Simulation summary

| Crystal | Space group | Functional | Remark | Formation energy referenced to the Pbcn phases of SnO2 and SnS2 [meV per atom] |
|---|---|---|---|---|
| SnSO | Pna21, no. 33 | MACE-MPA-0+D3(BJ) (machine-learned potential) | doubtful: it relaxed to a cell whose proportions differ from the given one's by over 8% | 177.5 |